{"formula": "TaPd2", "sg": "I4/mmm", "case": "(001) surface, 4.2 Å film", "xc": "HSE06 hybrid DFT", "remark": "doubtful: it includes the strain energy of another functional's geometry", "surface energy [J/m2]": 2.21}
{"formula": "TiNb₂C", "sg": "P6₃/mmc", "case": "(10-10)-oriented surface, 10.6 Å thick film", "xc": "r2SCAN+SOC", "remark": "doubtful: it includes the strain energy of another functional's geometry", "surface energy [J/m2]": 2.67}
{"formula": "Mg₃TiRh₄", "sg": "R-3m", "case": "(10-10)-oriented surface, 3.8 Å thick film", "xc": "PET-OMAD-S (machine-learned potential)", "surface energy [J/m2]": 1.95}
{"formula": "Sc₅SbSe₄", "sg": "Immm", "case": "(100)-oriented surface, 11.0 Å thick film", "xc": "r2SCAN meta-GGA", "surface energy [J/m2]": 0.45}
{"formula": "Ta₂Mo₂CN", "sg": "P-3m1", "case": "(11-20)-oriented surface, 9.3 Å thick film", "xc": "r2SCAN+SOC", "surface energy [J/m2]": 2.82}
{"formula": "La₂PtPd₂", "sg": "Immm", "case": "(010)-oriented surface, 13.3 Å thick film", "xc": "vdW-DF3-opt2", "remark": "doubtful: it includes the strain energy of another functional's geometry", "surface energy [J/m2]": 1.16}
{"formula": "Sc₂PtSn", "sg": "P4/mmm", "case": "(110)-oriented surface, 9.3 Å thick film", "xc": "optPBE-vdW", "remark": "doubtful: it includes the strain energy of another functional's geometry", "surface energy [J/m2]": 0.95}
{"formula": "Pt₂AuAg₈", "sg": "C2/m", "case": "(100)-oriented surface, 7.0 Å thick film", "xc": "EAM (force field)", "surface energy [J/m2]": 1.98}
{"formula": "In₂Al₃P₄Sb", "sg": "Cm", "case": "(010)-oriented surface, 4.1 Å thick film", "xc": "HSE06 hybrid DFT", "surface energy [J/m2]": 0.57}
{"formula": "CaLa₄N₄", "sg": "I4/m", "case": "(001)-oriented surface, 7.9 Å thick film", "xc": "r2SCAN meta-GGA", "surface energy [J/m2]": 0.65}
{"formula": "HfPt₇", "sg": "I4/mmm", "case": "(100)-oriented surface, 7.9 Å thick film", "xc": "HSE06 hybrid DFT", "remark": "doubtful: it includes the strain energy of another functional's geometry", "surface energy [J/m2]": 2.15}
{"formula": "Ga₂AsBi", "sg": "I-42d", "case": "(110)-oriented surface, 19.1 Å thick film", "xc": "r2SCAN+rVV10+SOC", "remark": "doubtful: it includes the strain energy of another functional's geometry", "surface energy [J/m2]": 0.66}